Y5CuS4 (C2/m) was studied in HSE (remark: without scattering by electrons; metallic, and in good metals electrons carry most of the heat; the lattice part leaves out scattering by electrons, so may be too high), where its lattice thermal conductivity along a at 300 K by the Boltzmann equation in HSE06 equals 11.43 W/(m K), its lattice thermal conductivity along b at 300 K by the Boltzmann equation in HSE06 equals 12.92 W/(m K), its lattice thermal conductivity along c at 300 K by the Boltzmann equation in HSE06 equals 11.59 W/(m K), its mean lattice thermal conductivity with one isotope of each element at 300 K by the Boltzmann equation in HSE06 equals 11.83 W/(m K) and its lattice thermal conductivity in its best direction at 300 K by the Boltzmann equation in HSE06 equals 12.92 W/(m K).
Within HSE, AgMgInSe3 (Cm) is found to have a lattice thermal conductivity along a at 300 K by the Boltzmann equation in HSE06 of 1.88 W/(m K), a lattice thermal conductivity along b at 300 K by the Boltzmann equation in HSE06 of 2.24 W/(m K), a lattice thermal conductivity along c at 300 K by the Boltzmann equation in HSE06 of 1.77 W/(m K), a free path beyond which half of the heat is carried at 300 K by the Boltzmann equation in HSE06 of 85.9 nm, a mean lattice thermal conductivity with one isotope of each element at 300 K by the Boltzmann equation in HSE06 of 1.98 W/(m K) and a share of the heat-carrying phonons' scattering that is by four-phonon collisions at 300 K by the Boltzmann equation in HSE06 of 28.4 %.
Sr5CaO6 (C2/m) was studied in HSE, where its lattice thermal conductivity along a at 300 K by the Boltzmann equation in HSE06 equals 6.29 W/(m K), its lattice thermal conductivity along b at 300 K by the Boltzmann equation in HSE06 equals 5.27 W/(m K), its lattice thermal conductivity along c at 300 K by the Boltzmann equation in HSE06 equals 6.05 W/(m K), its free path beyond which half of the heat is carried at 300 K by the Boltzmann equation in HSE06 equals 51.4 nm, its mean lattice thermal conductivity with one isotope of each element at 300 K by the Boltzmann equation in HSE06 equals 5.77 W/(m K) and its share of the heat-carrying phonons' scattering that is by four-phonon collisions at 300 K by the Boltzmann equation in HSE06 equals 8.9 %.
CaAlO(BO3) (Ccc2) was studied in HSE, where its lattice thermal conductivity along a at 300 K by the Boltzmann equation in HSE06 equals 3.71 W/(m K), its lattice thermal conductivity along b at 300 K by the Boltzmann equation in HSE06 equals 2.97 W/(m K), its lattice thermal conductivity along c at 300 K by the Boltzmann equation in HSE06 equals 4.56 W/(m K), its free path beyond which half of the heat is carried at 300 K by the Boltzmann equation in HSE06 equals 26.8 nm, its mean lattice thermal conductivity with one isotope of each element at 300 K by the Boltzmann equation in HSE06 equals 3.80 W/(m K) and its share of the heat-carrying phonons' scattering that is by four-phonon collisions at 300 K by the Boltzmann equation in HSE06 equals 14.4 %.
CaZrN2 (R-3m) was studied in HSE, where its lattice thermal conductivity along a at 300 K by the Boltzmann equation in HSE06 equals 15.27 W/(m K), its lattice thermal conductivity along b at 300 K by the Boltzmann equation in HSE06 equals 15.27 W/(m K), its lattice thermal conductivity along c at 300 K by the Boltzmann equation in HSE06 equals 8.91 W/(m K), its free path beyond which half of the heat is carried at 300 K by the Boltzmann equation in HSE06 equals 20.9 nm, its mean lattice thermal conductivity with one isotope of each element at 300 K by the Boltzmann equation in HSE06 equals 13.48 W/(m K) and its share of the heat-carrying phonons' scattering that is by four-phonon collisions at 300 K by the Boltzmann equation in HSE06 equals 8.1 %.
Within HSE, CaV2O5 (Pmmn) (remark: without scattering by spins) is found to have a lattice thermal conductivity along a at 300 K by the Boltzmann equation in HSE06 of 7.00 W/(m K), a lattice thermal conductivity along b at 300 K by the Boltzmann equation in HSE06 of 5.86 W/(m K), a lattice thermal conductivity along c at 300 K by the Boltzmann equation in HSE06 of 3.61 W/(m K), a mean lattice thermal conductivity with one isotope of each element at 300 K by the Boltzmann equation in HSE06 of 5.52 W/(m K) and a lattice thermal conductivity in its best direction at 300 K by the Boltzmann equation in HSE06 of 7.00 W/(m K).
Within HSE, corundum-type Mg4Ta2O9 is found to have a lattice thermal conductivity along a at 300 K by the Boltzmann equation in HSE06 of 6.86 W/(m K), a lattice thermal conductivity along b at 300 K by the Boltzmann equation in HSE06 of 6.86 W/(m K), a lattice thermal conductivity along c at 300 K by the Boltzmann equation in HSE06 of 7.85 W/(m K), a free path beyond which half of the heat is carried at 300 K by the Boltzmann equation in HSE06 of 57.0 nm, a mean lattice thermal conductivity with one isotope of each element at 300 K by the Boltzmann equation in HSE06 of 7.23 W/(m K) and a share of the heat-carrying phonons' scattering that is by four-phonon collisions at 300 K by the Boltzmann equation in HSE06 of 3.9 %.
Within HSE, fergusonite YTaO4 (C2/c) is found to have a lattice thermal conductivity along a at 300 K by the Boltzmann equation in HSE06 of 6.45 W/(m K), a lattice thermal conductivity along b at 300 K by the Boltzmann equation in HSE06 of 4.19 W/(m K), a lattice thermal conductivity along c at 300 K by the Boltzmann equation in HSE06 of 6.28 W/(m K), a free path beyond which half of the heat is carried at 300 K by the Boltzmann equation in HSE06 of 20.2 nm, a mean lattice thermal conductivity with one isotope of each element at 300 K by the Boltzmann equation in HSE06 of 5.56 W/(m K) and a share of the heat-carrying phonons' scattering that is by four-phonon collisions at 300 K by the Boltzmann equation in HSE06 of 5.0 %.
Within HSE, LiCaAs (Pnma) is found to have a lattice thermal conductivity along a at 300 K by the Boltzmann equation in HSE06 of 5.70 W/(m K), a lattice thermal conductivity along b at 300 K by the Boltzmann equation in HSE06 of 6.24 W/(m K), a lattice thermal conductivity along c at 300 K by the Boltzmann equation in HSE06 of 4.05 W/(m K), a free path beyond which half of the heat is carried at 300 K by the Boltzmann equation in HSE06 of 23.6 nm, a mean lattice thermal conductivity with one isotope of each element at 300 K by the Boltzmann equation in HSE06 of 5.39 W/(m K) and a share of the heat-carrying phonons' scattering that is by four-phonon collisions at 300 K by the Boltzmann equation in HSE06 of 10.0 %.
Within HSE, K4BeAs2 (R-3m) is found to have a lattice thermal conductivity along a at 300 K by the Boltzmann equation in HSE06 of 1.17 W/(m K), a lattice thermal conductivity along b at 300 K by the Boltzmann equation in HSE06 of 1.17 W/(m K), a lattice thermal conductivity along c at 300 K by the Boltzmann equation in HSE06 of 0.95 W/(m K), a free path beyond which half of the heat is carried at 300 K by the Boltzmann equation in HSE06 of 9.9 nm, a mean lattice thermal conductivity with one isotope of each element at 300 K by the Boltzmann equation in HSE06 of 1.10 W/(m K) and a share of the heat-carrying phonons' scattering that is by four-phonon collisions at 300 K by the Boltzmann equation in HSE06 of 15.2 %.
Within HSE, RbYTe2 (P63/mmc) is found to have a lattice thermal conductivity along a at 300 K by the Boltzmann equation in HSE06 of 2.61 W/(m K), a lattice thermal conductivity along b at 300 K by the Boltzmann equation in HSE06 of 2.61 W/(m K), a lattice thermal conductivity along c at 300 K by the Boltzmann equation in HSE06 of 1.27 W/(m K), a free path beyond which half of the heat is carried at 300 K by the Boltzmann equation in HSE06 of 13.4 nm, a mean lattice thermal conductivity with one isotope of each element at 300 K by the Boltzmann equation in HSE06 of 2.19 W/(m K) and a share of the heat-carrying phonons' scattering that is by four-phonon collisions at 300 K by the Boltzmann equation in HSE06 of 12.4 %.
Within HSE, Ba4Ta2O9 (P63/m) is found to have a lattice thermal conductivity along a at 300 K by the Boltzmann equation in HSE06 of 1.06 W/(m K), a lattice thermal conductivity along b at 300 K by the Boltzmann equation in HSE06 of 1.06 W/(m K), a lattice thermal conductivity along c at 300 K by the Boltzmann equation in HSE06 of 0.76 W/(m K), a free path beyond which half of the heat is carried at 300 K by the Boltzmann equation in HSE06 of 7.1 nm, a mean lattice thermal conductivity with one isotope of each element at 300 K by the Boltzmann equation in HSE06 of 0.96 W/(m K) and a share of the heat-carrying phonons' scattering that is by four-phonon collisions at 300 K by the Boltzmann equation in HSE06 of 16.5 %.
Y2BeO4 (Pnma) was studied in HSE, where its lattice thermal conductivity along a at 300 K by the Boltzmann equation in HSE06 equals 3.58 W/(m K), its lattice thermal conductivity along b at 300 K by the Boltzmann equation in HSE06 equals 5.24 W/(m K), its lattice thermal conductivity along c at 300 K by the Boltzmann equation in HSE06 equals 3.64 W/(m K), its free path beyond which half of the heat is carried at 300 K by the Boltzmann equation in HSE06 equals 28.0 nm, its mean lattice thermal conductivity with one isotope of each element at 300 K by the Boltzmann equation in HSE06 equals 4.16 W/(m K) and its share of the heat-carrying phonons' scattering that is by four-phonon collisions at 300 K by the Boltzmann equation in HSE06 equals 13.8 %.
Gd5Y3O12 (I212121) was studied in HSE (remark: without scattering by spins), where its lattice thermal conductivity along a at 300 K by the Boltzmann equation in HSE06 equals 9.40 W/(m K), its lattice thermal conductivity along b at 300 K by the Boltzmann equation in HSE06 equals 9.40 W/(m K), its lattice thermal conductivity along c at 300 K by the Boltzmann equation in HSE06 equals 9.02 W/(m K), its mean lattice thermal conductivity with one isotope of each element at 300 K by the Boltzmann equation in HSE06 equals 9.32 W/(m K) and its lattice thermal conductivity in its best direction at 300 K by the Boltzmann equation in HSE06 equals 9.40 W/(m K).
KLa5Te8 (I-4) was studied in HSE, where its lattice thermal conductivity along a at 300 K by the Boltzmann equation in HSE06 equals 0.97 W/(m K), its lattice thermal conductivity along b at 300 K by the Boltzmann equation in HSE06 equals 0.97 W/(m K), its lattice thermal conductivity along c at 300 K by the Boltzmann equation in HSE06 equals 1.15 W/(m K), its free path beyond which half of the heat is carried at 300 K by the Boltzmann equation in HSE06 equals 12.9 nm, its mean lattice thermal conductivity with one isotope of each element at 300 K by the Boltzmann equation in HSE06 equals 1.04 W/(m K) and its share of the heat-carrying phonons' scattering that is by four-phonon collisions at 300 K by the Boltzmann equation in HSE06 equals 6.7 %.
Within HSE06+D3, GdSbTe3 (R3m) (remark: without scattering by spins) is found to have a lattice thermal conductivity along a at 300 K by the Boltzmann equation in HSE06 of 3.38 W/(m K), a lattice thermal conductivity along b at 300 K by the Boltzmann equation in HSE06 of 3.38 W/(m K), a lattice thermal conductivity along c at 300 K by the Boltzmann equation in HSE06 of 2.11 W/(m K), a lattice thermal conductivity in its best direction at 300 K by the Boltzmann equation in HSE06 of 3.38 W/(m K) and a mean lattice thermal conductivity with one isotope of each element at 300 K by the Boltzmann equation in HSE06 of 2.99 W/(m K).